DFT results

Al4PAs2Sb in R3m
functional: hybrid DFT (HSE06)
calculated smallest valence-to-conduction band gap at the same k-point: 1.418 eV

Ga₂S₃ in Imm2, #44, (001) plane strained biaxially by +0.5%
functional: GW (G0W0 from r2SCAN)
calculated smallest valence-to-conduction band gap at the same k-point: 3.179 eV
measured: unstrained Ga2S3 (Cc): band gap 3.4 eV

Sr₂PdLiN in P4/mmm, #123
functional: hybrid DFT (HSE06)
remark: doubtful
calculated smallest valence-to-conduction band gap at the same k-point: 0.704 eV

C40 CrSi₂, under uniaxial strain of +1.5% in the [11-20] direction
functional: hybrid DFT (HSE06)
calculated smallest valence-to-conduction band gap at the same k-point: 1.579 eV
strain energy per atom: 3.258 meV atom⁻¹
uniaxial tensile stress (negative in compression): 6.053 GPa
measured: unstrained CrSi2 (P6222): smallest direct gap 0.67 eV (optical absorption)